aminated m-HfO2(001) with 3.8 bridging NH2/nm² and 3.8 bridging OH/nm², surface Hf atom (bonded to 5 O and N, and to O of the adsorbate; 1.2 Å below the adsorbate-free surface's top heavy atom) beside intact adsorbed MeOH, surface coverage 0.95 nm⁻²
functional: r2SCAN ΔSCF on r2SCAN+rVV10 geometries
remark: its lab check passed, but had no case like this; the surface is metastable, as it has a lower form; its calibration, in a metal, may not carry over; less sure for a transition metal in a compound
Hf 4f7/2 binding energy (referenced to the vacuum level of the adsorbate-free surface, calibrated to one measured line): 20.66 eV

third transition state in the aqueous oxidation of the Si-Sn bond of SiH3-SnH3 (a cluster model of SiGeSn) by HO2⁻, 3 further explicit waters, etchant at 1 mol/L, multistep oxidation; at this point: Sn-O forms and O-O breaks
functional: B3LYP-D4/C-PCM
silicon–tin separation along the bond to the leaving group: 5.201 Å
imaginary-mode frequency ν_i (magnitude): 452 1/cm

a-Si2N2O with coverages of 1.7 nm⁻² for NH2, 3.4 nm⁻² for OH and 3.4 nm⁻² for NH, etch step (*N)(*O)2SiF + HF(g) → (*N)(*O)SiF2 + *OH (HF breaking the Si-O back bond, with a neighbouring group of the surface as the proton's relay), Si site, starting neighbours F 1.59 Å, O 1.62 Å, O 1.62 Å, N 1.70 Å, the 1.62 Å bond breaks, 1.18 nm² surface cell
functional: HSE06-D3(BJ)//r2SCAN+rVV10
remark: one patch of a glass that a learned potential made; one site of one small amorphous model; the surface is metastable, as it has a lower form
calculated E_g of the thin slab before reaction, surface states included: 5.28 eV
E_HOMO − E_vac of the slab before reaction: -6.67 eV
slab LUMO energy vs. vacuum before the reaction step: -1.39 eV

amorphous In-Zn-O with In:Zn = 5:1, In atom (bonded to 5 O; 3.71 Å from the defect) at an O vacancy (charge +2; the missing O was bonded to 3 In and 1 Zn; nearest metals Zn at 2.1 Å, In at 2.4 Å, In at 2.5 Å, In at 2.6 Å and In at 3.1 Å)
functional: HSE06 on r2SCAN geometries
remark: such values missed their lab check, which had only other elements; a learned potential made the glass
¹¹⁵In quadrupolar coupling constant C_Q: 217 MHz

4H-silicon carbide in P6_3mc, scandium-fluorine pair (ScSi–FC), 4H polytype, charge +2, on the C site with 4 Si at 1.88 to 1.90 Å and the Si site with 4 C at 1.88 to 1.89 Å, atom: Sc with 3 C at 2.08 to 2.14 Å and 1 F at 2.09 Å, part of the defect
functional: r2SCAN ΔSCF
remark: such values missed their lab check, which had only other elements
Sc 2p core-level binding energy shift relative to substitutional Sc on the Si site in charge state -1: 2.03 eV
initial-state Sc 2p binding-energy shift with respect to the Sc_Si defect with charge -1: 2.11 eV
final-state contribution to the Sc 2p core-level shift relative to Sc on the Si site in charge state -1: -0.08 eV

α-Al2O3(0001) bearing 15.3 bridging OH per nm² (hydroxylated), reaction O-H* + O-Al(iBu)2* → (O)2Al(iBu)* + isobutane (later ligand exchange; following O-H* + Al(iBu)3 → O-Al(iBu)2* + isobutane; the grafted Al is bonded to one O and one OH of the surface), cell area 1.37 nm²
functional: HSE06-D3(BJ)//r2SCAN+rVV10
remark: r2SCAN+rVV10 missed its lab check on barriers
activation energy E_a: 0.86 eV
ΔE‡_rev (adsorbed products → TS): 0.90 eV

crystalline InGaZnO4 (R3m) at a substitutional P doping level of 1.4×10²¹/cm³ (Ga-site fraction 11.1%), periodically doped crystal, Ga and Zn segregated by layer, neutral dopants in a C_s configuration, cell held at the pristine r2SCAN size and shape, no spin-orbit interaction
functional: TASK on r2SCAN geometries
remark: not checked against measurements; another form is close in energy, and other methods may prefer it
number of free electrons donated by each dopant atom: 2

aqueous conversion of [VO(SO4)(H2O)4] (distorted octahedral, doublet, ligand bound by 1 sulfuryl O) to [VO(SO4)(H2O)3] (octahedral, doublet, ligand bound by 2 sulfuryl O), balanced by liquid water; ligand, in any protonation state: sulfate
functional: ωB97M-V/SMD//B3LYP-D4 with no outer waters
remark: not checked against measurements
ΔG° at 25 °C: 0.7 kJ/mol

rhombohedral Al5Mo in R-3c, vacancy-nitrogen pair (Vac_Al–N_i), vacant Al 18e position
functional: DFT-r2SCAN
remark: probably only metastable against splitting into two defects
ΔV_rel, 192-site supercell: 2.8 Å³
separation between the defect atom and its nearest Al neighbour: 1.83 Å
distance from the N defect atom to the center of the vacant site: 1.72 Å

Si–O bond cleavage in the low-k organosilicate cluster model Si(CH3)(OH)2–OSi(OH)3 by HF with HCl in aqueous solution, extra explicit H2O: 3, etchant: 1 mol/L, preassociated, mechanism: associative
functional: r2SCAN-D4/SMD//B3LYP-D4
remark: this method missed its lab check
activation free energy at 25 °C (largest rise from the reactants or any earlier minimum): 41.0 kJ/mol
log10(k_Eyring/s⁻¹) per bond at 25 °C with 1 mol/L pre-associated etchant: 5.6

uncovered (110) face of molybdenum, N atom (bonded to 2 C and Al, and to Mo of the surface; one of 3 alike) of intact adsorbed Al(NMe2)3, surface coverage 0.89 nm⁻²
functional: r2SCAN on r2SCAN+rVV10 geometries
Bader charge on N in the ground state: -1.45 e
Bader charge of N with the core hole (hole charge included): -1.30 e
number of electrons gained by the adsorbate on core-hole formation from Bader analysis, which overestimates the charge transfer: 0.66
range (max − min) of N 1s shifts over like atoms in the initial-state approximation: 0.13 eV

reaction HCl* → Cl* + H* on Ru/Si-terminated CsCl-type RuSi(110) precovered with 3.1 Cl per nm², supercell area of 0.97 nm²
functional: harmonic transition-state theory on r2SCAN+rVV10//rev-vdW-DF2
remark: the same calculation in rev-vdW-DF2 missed its lab check on clean surfaces' barriers
log10 k_b (s⁻¹ per site, unit coverages) at 300 °C: 3.3

amorphous In-Zn-O with In:Zn = 1:1, O atom (bonded to 4 In; 2.40 Å from the defect) at an O vacancy (charge +2; the missing O was bonded to 4 In; nearest metals In at 2.2 Å, In at 2.3 Å, In at 2.4 Å, In at 2.8 Å and Zn at 3.2 Å)
functional: HSE06 on r2SCAN geometries
remark: such values missed their lab check; a learned potential made the glass
¹⁷O QCC (C_Q): 1.07 MHz

initially clean HfN(100) after adsorption of 4.9 F atoms per nm², 0.81 nm² supercell
functional: rev-vdW-DF2//r2SCAN+rVV10
remark: r2SCAN+rVV10's magnetism here may be an artefact
work function Φ: 5.32 eV
Δφ vs. the unmodified surface: 2.48 eV

amorphous SiO2 film with TiN(001) top and bottom electrodes and 1.7 × 10¹⁴ cm⁻² of extra oxygen, O atom (bonded to 1 Si at 1.59 Å and 1 Ti at 1.88 Å with an angle of 148°; 3.2 Å from the defect's centre; 2.1 Å into the amorphous SiO2 from the electrode's outer plane) at O on N's site (in the electrode's outer plane) in a stack
functional: r2SCAN ΔSCF
remark: atoms' shifts narrowly missed their lab check; one small model of the interface
defect-induced shift in the O 1s binding energy of the same atom: 0.07 eV

Nb2O5 in non-crystalline form, reaction Nb-O + CH3OH → Nb-OCH3 + H-O of one molecule with one Nb-O bond, minimum over the sampled bonds of this type
functional: r2SCAN on r2SCAN+rVV10 geometries
remark: the same calculation in r2SCAN+rVV10 missed its lab check on reaction energies; a learned potential made the glass; the search is unsure in glasses with a metal; the attacked bond doesn't fully break
energy of the product minus that of the free molecule plus the empty glass: -0.35 eV

cubic Mo3Al in Pm-3n, Sc impurity, element-rich limits at μ_i = μ_i(pure element) or where a vacancy formation energy reaches zero, other compounds neglected
functional: DFT-r2SCAN
remark: this method missed its lab check; this route is in doubt
Q (V_Mo mechanism, equilibrium, Mo-rich, from the most stable site): 6.59 eV
Q (V_Mo mechanism, equilibrium, Al-rich, from the most stable site): 6.24 eV

cubic boron nitride in F-43m, vacancy-beryllium pair (VN–BeB), charge +1, spin 1/2, about C3v symmetry, nucleus: B with 4 N at 1.52 to 1.59 Å, 2.58 Å from the atom with the most spin, mean of 6 alike
functional: r2SCAN on HSE06 geometries
boron-11 quadrupole coupling constant (QCC): 0.55 MHz
spin density integrated over the atom's Voronoi cell: 0.001 electrons

reaction SiH3N(CH3)2* → N(CH3)2* + SiH3* on Si-terminated tetragonal MoSi2(112) precovered with 14.5 F per nm², supercell area of 1.24 nm²
functional: r2SCAN+rVV10//rev-vdW-DF2
remark: the same calculation in rev-vdW-DF2 missed its lab check on clean surfaces' barriers; the layer has a lower arrangement that the search missed; the barrier may be too high, as the path starts above the reactants' lowest state; the surface itself rearranges; the layer rearranges into a higher form than its reference, and a lower one may exist; may include a further rebuilding of the surface
transition-state energy relative to the gas-phase reactant: 2.04 eV
TS energy shift, covered minus clean surface, gas-referenced: 2.92 eV

gas-phase oxidative-addition pathway from NiCl2 + CH3CH2I to Ni(C2H5)Cl2I
functional: transition-state theory with Eckart tunneling on PBE0-D3(BJ)//ωB97X-D3(BJ)
remark: the same calculation in ωB97M-V missed its lab check on rates; may be far slower at low pressure; backside and radical paths weren't searched
decadic logarithm of the reaction rate constant in cm³ per molecule per second at 100 °C in the high-pressure limit: -26.1
decadic logarithm of the reaction rate constant in cm³ per molecule per second at 200 °C in the high-pressure limit: -23.4
decadic logarithm of the reaction rate constant in cm³ per molecule per second at 300 °C in the high-pressure limit: -21.7
decadic logarithm of the reaction rate constant in cm³ per molecule per second at 400 °C in the high-pressure limit: -20.4

reaction of the OH⁻ anion with Sn(OH)2F–OSn(OH)3 (model compound for SnO2) that cleaves the Sn–O linkage in water, explicit solvation by 3 extra waters, 1 molar etchant, hydrolytic mechanism
functional: ωB97M-V/C-PCM//B3LYP-D4
remark: this method missed its lab check; the metal has fewer neighbors than in many solids, so may react far more easily than its film; the metal may hold too few waters; ωB97M-V's barriers on metals are below measured ones; forms with a further bridge, which can be much lower, were left out
activation free energy at 25 °C (largest rise from the reactants or any earlier minimum): 46.7 kJ/mol

monoclinic ZrO2 in P21/c, Tc on Zr's site, charge +3
functional: DFT-r2SCAN
remark: such values missed their lab check
oxygen 1s initial-state core-level shift (CLS) in binding energy with respect to the pristine crystal, for the one atom with the lower value among 2 inequivalent types 1.8 Å from the center of the defect: 2.36 eV
O 1s BE(defective) − BE(pristine), initial state only, single atom, higher-valued of 2 kinds of site at 1.8 Å from the defect centre: 2.80 eV
oxygen 1s initial-state core-level shift (CLS) in binding energy with respect to the pristine crystal, for the one atom with the lower value among 2 inequivalent types 1.9 Å from the center of the defect: 1.81 eV
O 1s BE(defective) − BE(pristine), initial state only, single atom, higher-valued of 2 kinds of site at 1.9 Å from the defect centre: 2.06 eV
initial-state O 1s core-level shift ΔE_B with respect to the perfect crystal for the atom at 2.0 Å from the defect centre: 1.42 eV
initial-state O 1s core-level shift ΔE_B with respect to the perfect crystal for the atom at 2.2 Å from the defect centre: 0.96 eV

amorphous In-Ga-O with In:Ga = 2:1, O atom (bonded to 2 In and 1 Ga; 3.46 Å from the defect) at interstitial H (charge -1; as H on metal; nearest metals Ga at 1.6 Å, In at 2.5 Å, In at 2.8 Å, In at 3.0 Å and Ga at 3.2 Å)
functional: LAK on r2SCAN geometries
remark: such values missed their lab check; a learned potential made the glass; usually not the lowest form at this charge
¹⁷O QCC (C_Q): 3.43 MHz

AlN(10-10) with each surface Al terminated by one F and each surface N by one H, etch step *Al + *NH2 + HCl(g) → *Al-Cl + NH3(g) (HCl turning NH2 into NH3; once the site has reacted with 1 HCl), cell area 0.93 nm²
functional: rev-vdW-DF2//r2SCAN+rVV10
remark: not checked against measurements; a higher saddle may lie on the way; includes a rearrangement after desorption; includes the relief of any strain from the step before; the saddle covers only a later part of the step
overall activation energy (maximum energy rise from any state to any later state, desorption included): 2.31 eV

homogeneous gas reaction SiHCl3 + GeH2 → GeH2ClSiHCl2 (bond insertion)
functional: ωB97X-D3(BJ)
reaction entropy ΔS_r (298 K, 1 bar): -139.5 J/(mol K)
vibrational zero-point term in Δ_rH: 13.3 kJ/mol

Ru(0001)-(1×1)-H with H in all fcc hollows, C atom (in a molecule with no bond to the surface; bonded to 2 H and 2 C; one of 2 alike) of intact adsorbed trimethyl(pyrrolidino)silane, surface coverage 0.99 nm⁻²
functional: r2SCAN ΔSCF on r2SCAN+rVV10 geometries
remark: not checked against measurements
core-level C 1s binding-energy shift (relative to C bonded to 2 H and 2 C in gaseous SiMe3(NC4H8), after adding the adsorbate-free surface's work function): -1.10 eV
initial-state part of the C 1s shift (relative to C bonded to 2 H and 2 C in gaseous SiMe3(NC4H8), after adding the adsorbate-free surface's work function): 0.48 eV
final-state (screening) part of the C 1s shift (relative to C bonded to 2 H and 2 C in gaseous SiMe3(NC4H8), after adding the adsorbate-free surface's work function): -1.58 eV

gallium nitride, sulfur-calcium pair (SN–CaGa), total magnetization (μB): 1 for q = +1, 0 for q = 0
functional: DFT-r2SCAN
remark: one charge would lose its carrier to a band; such values missed their lab check
effective phonon energy ħΩ in charge state +1, along the +1/0 configuration coordinate: 22 meV
Franck–Condon relaxation energy in charge state 0 after a vertical transition from charge state +1: 0.29 eV
Huang–Rhys factor on the q = 0 potential energy surface, starting from the q = +1 structure: 6.3
effective phonon energy ħΩ in charge state 0, along the +1/0 configuration coordinate: 32 meV
emission FWHM at 0 K for electron capture in charge state +1: 0.33 eV

interstitial oxygen near the interface between amorphous Al2O3 and the underlying amorphous SiO2, layer: amorphous Al2O3, distance from interface 1: 2.0 Å, bonded atoms: 1 Al + 1 O (charge +1), 3 Al (charge -2)
functional: DFT-r2SCAN
remark: one site in one model; one charge is only metastable; the glass itself may hold the carrier; includes a wider rearrangement of the stack; not converged with the cell's size; the same calculation in HSE06 missed its lab check
Fermi level above the amorphous Al2O3 VBM at which charge states +1 and 0 have equal formation energy: -0.23 eV

amorphous phase of In-Ga-Zn-O with 1:2:1 cation stoichiometry, Ga atom (neighbours O at 1.84, 1.85 and 1.86 Å; H at 1.62 Å; nearest metal Zn at 3.00 Å; 1.62 Å from the defect) at an O vacancy holding two H (charge +2; as one H on metal and a hydroxyl; the missing O was bonded to 2 Ga and 1 Zn; nearest metals Ga at 1.7 Å, Zn at 2.1 Å, Ga at 2.9 Å, Ga at 3.1 Å and Zn at 3.3 Å)
functional: LAK ΔSCF on r2SCAN geometries
remark: not checked against measurements; a learned potential made the glass; includes a lasting rearrangement of the glass; without the cell's charged background, about 0.2 eV higher per unit of positive charge
Ga 2p chemical shift in binding energy, referenced to the average of all Ga sites in the defect-free film: 0.00 eV

Ge dangling bond (backed by two Si and one Ge) with N in place of the Ge near the interface of SiO2 on relaxed Si0.25Ge0.75(001), 1.4 Å from interface 1 on the Si0.25Ge0.75 side
functional: HISS
remark: one site in one model; one charge is only metastable; the same calculation in HSE06 missed its lab check
thermodynamic charge-state transition energy (+2/+1) from the valence band top of Si0.25Ge0.75: -0.35 eV
thermodynamic charge-state transition energy (+2/0) from the valence band top of Si0.25Ge0.75: -0.87 eV
thermodynamic charge-state transition energy (+1/0) from the valence band top of Si0.25Ge0.75: -1.39 eV
thermodynamic charge-state transition energy (0/-1) from the valence band top of Si0.25Ge0.75: 1.21 eV
thermodynamic charge-state transition energy (0/-2) from the valence band top of Si0.25Ge0.75: 1.23 eV
thermodynamic charge-state transition energy (-1/-2) from the valence band top of Si0.25Ge0.75: 1.25 eV

gallium arsenide, copper-boron pair (CuGa–BGa), charge -2, atom: B with 4 As at 2.14 to 2.18 Å, part of the defect
functional: DFT-r2SCAN
ground-state Bader charge of B: 0.23 e

OH- and H-passivated Si(100)-2×1 (one of each per dimer, OH lining one side of the row and H the other), O atom (in a molecule with no bond to the surface; bonded to H and C; donating an H bond to O) of intact adsorbed EtCOOH, surface coverage 0.85 nm⁻²
functional: HSE06 ΔSCF on r2SCAN+rVV10 geometries
remark: not checked against measurements; the surface is metastable, as it has a lower form; at best metastable, as a reacted form is lower
core-level O 1s binding-energy shift (relative to O bonded to H and C in gaseous EtCOOH): -1.94 eV